Computed values

InGaZnO4 (amorphous), O atom (bonded to 1 In and 2 Ga; 3.48 Å from the defect) at interstitial H (charge -1; as a hydroxyl; nearest metals Ga at 2.5 Å, Ga at 2.7 Å, In at 2.8 Å, Ga at 3.2 Å and Zn at 3.2 Å)
functional: r2SCAN
remark: such values missed their lab check; a learned potential made the glass; it may ionize in a larger cell; metals trap two of the electrons, and in HSE06 such forms are almost never as stable as charge +1; includes a lasting rearrangement of the glass
quadrupole coupling C_Q of ¹⁷O: 5.03 MHz
field-gradient asymmetry η: 0.49

amorphous Ga-Zn oxide (Ga:Zn = 1:1), Zn atom (neighbours O at 1.87, 1.94, 2.04 and 2.28 Å; nearest metal Zn at 2.84 Å; 3.22 Å from the defect) at an O vacancy (charge +1; the missing O was bonded to 1 Ga and 2 Zn; nearest metals Ga at 1.5 Å, Zn at 2.1 Å, Zn at 2.2 Å, Ga at 2.9 Å and Ga at 3.2 Å)
functional: r2SCAN
remark: not checked against measurements; a learned potential made the glass; the isotropic part lacks core polarization; this form is never the stable one in HSE06
isotropic ⁶⁷Zn hyperfine coupling: 16.6 MHz
principal ⁶⁷Zn hyperfine value (smallest in size): 15.9 MHz
principal ⁶⁷Zn hyperfine value (middle in size): 16.3 MHz
principal ⁶⁷Zn hyperfine value (largest in size): 17.7 MHz

S atom in an interstitial site of the asymmetric 70° (10 -6 -4 1)/(8 -6 -2 -9) GB in hcp Ru, position 25 in the MLIP stability order of 76 sites (most stable = 1), coverage of 0.99 solute atoms per nm²
functional: LAK + Landauer transport
remark: the same calculation in r2SCAN missed its lab check on pure metals' clean boundaries
specific resistance added to the clean boundary's: 0.096 fΩ m²
specific resistance: 0.861 fΩ m²
mean electron reflection probability (incident from the (10 -6 -4 1) grain): 54.9 %
mean electron reflection probability (incident from the (8 -6 -2 -9) grain): 60.3 %
Landauer conductance per area: 0.6694 ×10¹⁵ S/m²

magnesium-doped Hf0.5Zr0.5O2 in the polar Pca2_1 phase, Mg on 3.12% of cation sites with compensating V_O on 1.56% of O sites, (001) film, -2% biaxial strain, one Zr16Hf15MgO63 SQS
functional: r2SCAN+rVV10
volume per cation site: 32.60 Å³
mean polar displacement of the anions from their fluorite sites: 0.287 Å
mean in-plane stress (positive if tensile): -9.8 GPa

vacuum-separated ZrO2 (010) slab containing 5 cation planes and constructed from the nonpolar orthorhombic structure (space group Pbcn), indices defined for lattice constants 5.0, 5.6, 5.2 Å, nothing adsorbed
functional: HSE06 on r2SCAN+rVV10 geometries
remark: this method missed its lab check; the Pbcn crystal isn't quite a minimum; it may have no barrier to the lower form; only metastable; the k-mesh can miss a band edge
ionisation energy (from the bulk band edge, face with the higher vacuum level): 5.85 eV
ionisation energy (from the bulk band edge, face with the lower vacuum level): 5.82 eV

amorphous SiO2 with 4.1 OH per nm², reaction O-[C3H9Si]* + MoCp2H2 → O-MoH(C5H5)2* + [C3H9Si]H (MoCp2H2 = bis(cyclopentadienyl)dihydridomolybdenum) at a full inhibitor layer of (dimethylamino)trimethylsilane (bound by SiMe3(NMe2) + H* → SiC3H9* + C2H7N; 2.8 per nm²), 1.45 nm² cell, gas at 10 Pa
functional: transition-state theory on r2SCAN+rVV10
remark: not checked against measurements; a spectator ligand has slipped on or left its metal; one patch of a glass that a learned potential made; the slab has a lower form; with estimated vibrations
log10 of the net rate per site in s⁻¹, ignoring competing reactions (150 °C): -36.7
log10 of the net rate per site in s⁻¹, ignoring competing reactions (250 °C): -29.8
log10 of the net rate per site in s⁻¹, ignoring competing reactions (350 °C): -25.1

gas-phase dissociation SiCl2(OMe) → SiCl(OMe) + Cl
functional: r2SCAN-D4//ωB97X-D3(BJ)
remark: not checked against measurements
bond dissociation energy at 0 K: 3.00 eV

amorphous InGaZnO_x (In/Ga/Zn molar ratio 2/1/3), O atom (bonded to 2 In and 2 Zn; 3.20 Å from the defect) at an O vacancy holding one H (charge -1; as H on metal; the missing O was bonded to 1 In, 2 Ga and 1 Zn; nearest metals Ga at 1.3 Å, In at 1.7 Å, Zn at 2.7 Å, Ga at 3.1 Å and Zn at 3.3 Å)
functional: r2SCAN
remark: such values missed their lab check; a learned potential made the glass; metals trap two of the electrons, and in HSE06 such forms are almost never as stable as charge +1
quadrupole coupling C_Q of ¹⁷O: 2.96 MHz
field-gradient asymmetry η: 0.59